DFT results

| formula | case | method | remark | result |
|---|---|---|---|---|
| TiO2 anatase | (001) film, -3% epitaxial strain, I41/amd structure | PBEsol | not checked against measurements | ΔE_strain relative to the unstrained structure 52.2 meV per formula unit; mean in-plane stress (positive for tension) -8.0 GPa |
| the 180° domain wall on (11-20) in R3c Li0.909Na0.091NbO3 | the Y wall, one random arrangement of 220 sites | LDA on r²SCAN+rVV10 geometries | not checked against measurements | domain wall energy 114 mJ/m²; mean domain-wall motion barrier (rigid planar wall, one step) 26 mJ/m² |
| Si3N4 (amorphous, 4.3 NH2 + 4.3 NH per nm²) | C atom (bonded to H, O and C, and to N of the surface) of intact adsorbed butanal, adsorbed at an areal density of 0.86/nm² | r²SCAN ΔSCF on r²SCAN+rVV10 geometries | its lab check passed, but had no case like this; one small patch, and a learned potential made the glass; the surface is metastable, as it has a lower form; at best metastable, as a reacted form is lower | C 1s XPS binding energy referred to the vacuum level of the surface before adsorption and calibrated to a single measured peak 291.15 eV |
| the reaction RhCl(PF3)2* → Rh(PF3)2* + Cl* on Rh(111) precovered with 6.4 Cl per nm² | 1.57 nm² cell | RPBE//rev-vdW-DF2 | - | transition-state energy relative to that on the clean surface, both referenced to the gas phase 2.19 eV |